Simulation summary

Formula, Functional, N–Si bond distance in the adsorbate [angstrom], Si–H bond distance in the adsorbate [angstrom]
surface species SiHN(C(CH3)(NCH3))(CH3) on mixed-terminated (Co/Si) CoSi2(110), rev-vdW-DF2, 1.71, 1.50